Computed values

crystal, space group, system, functional, remark, result
Ag2InGaTe4, I-4, at 4 GPa, r2SCAN, -, wavenumber of the lowest-lying optical phonon at the Brillouin zone centre (negative if imaginary) 14.92 cm-1
KAlSi, P-6m2, -, r2SCAN0, -, calculated smallest valence-to-conduction band gap at the same k-point 1.735 eV
TlPSSe₂, Immm, -, PBEsol, doubtful, average electronic part of the relative permittivity 8.929; polarization-averaged long-wavelength refractive index 2.988
VMoSe₃Te, P3m1, -, r2SCAN, -, magnetic moment 0.17 μB per atom
Ru₂RhNiAl₄, Pmm2, [100] axis strained uniaxially by -2%, vdW-DF2, "doubtful: the average over energy may be far from the value at the Fermi level itself, and can even change the other way", density of states N(E) averaged over approximately E_F ± 0.2 eV 0.245 states/eV per atom
CuZn₂AlS₄, I-42m, -, PET-OMAD-S (machine-learned potential), without LO-TO splitting, ω_max(Γ) 426 cm-1
MnOs₂Al₃, Cmmm, -, r2SCAN, -, magnetic moment 0.00 μB per atom
Lu₄N₂S₂Se, C2/m, -, r2SCAN, -, total (electronic + ionic) dielectric constant 14.5